compound & system & method & remark & initial-state Zn 1s core-level binding energy shift relative to the Zn average in the defect-free film [eV] & Zn 1s binding energy shift without final-state effects, relative to the same atom in the absence of the defect [eV] \\
\hline
amorphous InGaZnO4 of low density (5.24 g/cm³) & Zn atom (bonded to 3 O; 1.56 Å from the defect) at an O vacancy (charge 0; the missing O was bonded to 1 In and 2 Zn; nearest metals Zn at 1.6 Å, In at 1.8 Å, Zn at 2.1 Å, Zn at 3.8 Å and In at 4.0 Å) & r²SCAN & not checked against measurements; a learned potential made the glass; with the core hole its sign may differ & 0.82 & 0.62 \\